Calculated properties

compound	space group	method	remark	result	experiment
BeO	F-43m	r2SCAN+rVV10	-	rigidity modulus 166 GPa; elastic modulus 401 GPa	BeO (P63mc): shear modulus 145 GPa (ceramic, sample density 2.84 g/cm3, not fully dense), Young's modulus 345 GPa
NdInO3 (neodymium indate)	P6_3cm, hexagonal	DD-r2SCANH	4f levels left out	DD-r²SCANH direct–fundamental gap difference Eg,dir − Eg 0.24 eV	-